First-principles data

Task: estimate the CHGNet 0.3.0+D3(BJ) (machine-learned potential) result for C₁₀H₂I₂O₂S₂ [P2₁/c] (P = 1.5 GPa) (remark: doubtful: it relaxed to a cell whose proportions differ from the given one's by over 8%; without LO-TO splitting).
Answer: top zone-centre optical mode 3246 1/cm

Task: estimate the r²SCAN result for Ga₄In₃P₅As₂ [R3m] (-1.5% (0001) biaxial strain).
Answer: strain-induced change in total energy 5.248 meV per atom and avg. in-plane stress (+ = tension) -2.454 GPa

Task: estimate the SG4 result for OsP [Pnma].
Answer: N(E) within ~0.4 eV of EF 0.634 states/eV per atom

Task: estimate the LAK result for HfSn₂S₂Se₄ [P3m1].
Answer: CBM effective mass 0.47 m_0

Task: estimate the HSE result for Rb₅AgO₂Te [P4/mmm] (using the Cs₅AgO₂Te cell parameters).
Answer: calculated band-gap energy 2.12 eV

Task: estimate the BEEF-vdW result for ordered In₀.₅Ga₀.₅P₀.₅Sb₀.₅ [P3m1].
Answer: calculated band-gap energy 0.00 eV

Task: estimate the HSE result for PuRh₃ [Pm3̄m] (+2% (110) biaxial strain).
Answer: calculated band-gap energy 0.00 eV
Experiment gives unstrained PuRh3 (AuCu3 type, Pm-3m) a band gap of 0 eV (metallic, no gap).

Q: What does PET-OMat-S (machine-learned potential) give for Sc₂MnZrO₆ [R3] (remark: without LO-TO splitting)?
A: The top zone-centre optical mode is 629 1/cm.

Task: estimate the r²SCAN result for In₂Si₂O₇ [P2₁/m] (uniaxial strain ∥ [100]: +0.75%) (remark: doubtful).
Answer: hole effective mass (harmonic mean over directions) 3.732 m_0

Q: What does EAM (force field) give for MoNi₇ [Fm3̄m]?
A: The min. optical phonon freq. at Γ (imag. as negative) is 78.20 1/cm.

Task: estimate the r²SCAN result for TiCo₄Ge₆ [I4̄2m].
Answer: density 7.571 g/cc, avg. NN distance rNN 2.322 Å, lattice parameter a 6.096 Å, unit cell dimension c 8.491 Å and mean distance d_avg of the 16 nearest atoms from the Ti site 3.018 Å

Q: What does GGA-PBEsol give for BaSrCl4 [P4/mmm] (remark: doubtful)?
A: The CBM effective mass is 0.52 m_0.

Q: What does r²SCAN+rVV10 give for SrCoSn2Ge [I4mm]?
A: The formation energy per atom is -0.36 eV atom⁻¹.

Q: What does HSE give for Ti₈FeCo₃In₄ [P1]?
A: The N(E) within ~0.4 eV of EF is 0.461 states/eV per atom.

Task: estimate the HSEsol result for W₃Se₂Te₄ [P6̄m2].
Answer: calculated band-gap energy 0.73 eV

Q: What does PET-OMat-S (machine-learned potential) give for PbSn₂Zn₂Te₅ [I4mm] (remark: without LO-TO splitting)?
A: The top zone-centre optical mode is 150 1/cm.

Task: estimate the LDA result for GaB₂As₃ [P6₃mc] (using the AlB₂As₃ cell parameters).
Answer: N(E) within ~0.4 eV of EF 0.096 states/eV per atom

Q: What does r²SCAN give for Pt [Fm-3m]?
A: The bulk modulus is 273 GPa.
Experiment gives it a bulk modulus of 277 GPa (298 K).

Task: estimate the r²SCAN+D3(BJ) result for C26H8F4N4S2 [P21/c] (at 0.5 GPa).
Answer: hole effective mass (harmonic mean over directions) 2.830 m_0

Q: What does r²SCAN give for Ba₃Co [Cmmm]?
A: The formation energy per atom is 0.40 eV atom⁻¹.

Q: What does r²SCAN give for Ta₃Pt₂Ni [P2₁/m]?
A: The θD from elastic constants is 255.3 K.

Q: What does SevenNet-l3i5+D3(BJ) (machine-learned potential) give for Ga4Te2SeS [Pm]?
A: The volume is 27.1 Å³ per atom.

Q: What does GGA-PBEsol give for Y₂Nb₂SiO₉ [C2/m]?
A: The density is 5.275 g/cc, the avg. NN distance rNN is 1.896 Å, the lattice parameter a is 16.51 Å, the lattice constant b is 5.842 Å, the unit cell dimension c is 7.548 Å and the angle β between the conventional lattice vectors a and c is 112.1 deg.

Q: What does LDA (VWN) give for MgPb₃S₂SeTe [I4mm] (uniaxial strain ∥ [110]: +1.6%)?
A: The calculated band-gap energy is 0.56 eV.

Q: What does GGA-PBEsol give for Ir₃Co [I4/mmm] (uniaxial strain ∥ [001]: +1%)?
A: The N(E) within ~0.2 eV of EF is 1.210 states/eV per atom, the average electron speed at the Fermi level is 4.272 10⁵ m/s, the spin polarization P close to the Fermi level is 1.09 %, the largest local magnetic moment (spin contribution) is 0.990 Bohr magnetons, the element-resolved orbital moment for the most magnetic element is 0.006 Bohr magnetons and the strain-induced change in total energy is 1.680 meV per atom.

Q: What does HSE give for Al₂InAs₃ [Cmc2₁] (uniaxial strain ∥ [001]: -1.5%)?
A: The calculated band-gap energy is 1.95 eV.

Q: What does GGA-PBEsol give for ordered AlZrSe₁.₅S₁.₅ [Pm] (using the Sc₂Zr₂Se₃S₃ cell parameters)?
A: The bulk modulus is 26 GPa.

Task: estimate the GGA-PBEsol result for ordered RbMo₀.₅W₀.₅Cl₆ [R3̄m] (+4.5% biaxial (0001) strain at constant perpendicular cell length).
Answer: total magnetic moment per atom 0.12 μB/atom

Task: estimate the r²SCAN result for Hf₂Ni₃CuAl₂ [P3m1] (P = 6 GPa).
Answer: N(E) within ~0.2 eV of EF 0.365 states/eV per atom

Q: What does GGA-PBEsol give for Ba₂Ir₃Pt [C2/m]?
A: The formation energy per atom is -0.20 eV atom⁻¹.

Q: What does PBEsol+D3(BJ) give for CuInBr₄ [C2/m]?
A: The volume is 24.7 Å³ per atom.

Q: What does r²SCAN give for LaScO [P4/nmm] (using the LaAlO cell parameters)?
A: The bulk modulus is 80 GPa.